Computed values

ordered Ta0.5Nb0.5W (P4mm, no. 99)
functional: WC
remark: doubtful: it includes the strain energy of another functional's geometry
ΔH_mix relative to NbW (P4/nmm) and TaW (P4/nmm): -1.167 meV/atom